Within HSE06 hybrid DFT, cubic ordered Ni$_2$Sn$_{0.5}$Si$_{0.5}$O$_4$ (F-43m, no. 216) is found to have a theoretical band gap of 3.45 eV.

Within DFT (PBEsol), tetragonal YCuOTe (P4/nmm, no. 129) is found to have a bulk modulus of 84 GPa.